Calculated properties

C at the asymmetric 52.2° grain boundary (3 -4 0)/(2 -11 10) (Σ75) in fcc Ir, lowest arrangement found, 5.41 solute atoms per nm² by RPBE (remark: not checked against measurements; the solute changed the boundary's structure) -> average E_seg per solute atom with respect to the preferred site in bulk Ir, negative if bound -1.58 eV